DFT results

compound  symmetry  method  calculated direct band gap [eV]
RbAgSe  P63/mmc  HSE06 hybrid DFT  1.13